ferroelectric orthorhombic HfO2, O_i–O_i pair, +1 charge state, S = 1/2, symmetry close to C1 by HSE06 (remark: this charge is never the stable one; the electron may be partly the host's own) → total spin population on the Hf atoms -0.01 electrons, total spin population on the O atoms 1.01 electrons